| Crystal | Case | Method | Remark | Result |
|---|---|---|---|---|
| amorphous SiO2 with 4.1 OH/nm² | reaction O-H* + Ru(tmm)(CO)3 → O-Ru(CO)3(tmm·H)* (Ru(tmm)(CO)3 = tricarbonyl(trimethylenemethane)ruthenium) at a full inhibitor layer of octylphosphonic acid (bound by OctPO3H2 + OH* → PC8H18O3* + H2O; 4.1 per nm²), less one molecule per cell,, slab cell with a surface area of 1.45 nm² | HSE06-D3(BJ)//r2SCAN+rVV10 | not checked against measurements; an unconfirmed saddle; one patch of a glass that a learned potential made; the reference layer relaxed to a lower form; the slab has a lower form | apparent activation energy relative to the separated reactants 1.61 eV; activation energy Ea referenced to the adsorbed state 2.15 eV; inhibitor-induced shift in transition-state energy (inhibited minus uninhibited surface, each at its best site) 1.49 eV |
| hydroxylated rutile-type SnO2(110) with 4.7 μ1-OH and 4.7 μ2-OH per nm² | MoF6 adsorbed, slab cell with a surface area of 1.29 nm² | ωB97M-V//r2SCAN+rVV10 | not checked against measurements; includes a surface proton's move; sensitive to the slab's thickness | molecular ΔE_ads (negative for binding) -1.29 eV |
| bare a-HfO2 | tricarbonyl(trimethylenemethane)ruthenium adsorbed, slab cell with a surface area of 1.19 nm² | optB88-vdW//r2SCAN+rVV10 | not checked against measurements; one patch of a glass that a learned potential made; the adsorbed molecule has a nearly broken bond | molecular ΔE_ads (negative for binding) -1.11 eV |
| 2×1-reconstructed Si(100) with both atoms of each dimer terminated by one Cl apiece | reaction RuCp2 → Ru(C5H5)* + C5H5* (opening one of the surface's Si-Si bonds; RuCp2 = bis(cyclopentadienyl)ruthenium), slab cell with a surface area of 1.18 nm² | r2SCAN+rVV10 | not checked against measurements | reaction energy with the products still adsorbed, referenced to the separated reactants 2.97 eV |